CdZn₂SSe₂ (space group No. 8), (010) face, 6.1 Å film; HSE06+D3(BJ); calculated smallest valence-to-conduction band gap at the same k-point 2.834 eV